{"formula": "CoNiGe2Si2", "sg": "R3m", "case": "substitutional Pd on the Co site (PdCo), 1 in every 4 substituted", "xc": "PBEsol", "unit-cell edge length a [Å]": 3.921, "c [Å]": 19.21, "average nearest-neighbor distance at the 8-coordinate dopant site [Å]": 2.489, "ΔV/V (per-atom volumes) [%]": 3.119}